Calculated properties

BiPTa2O4Se4 (Cm, No. 8) / PBE0@PBE / calculated bandgap energy: 2.97 eV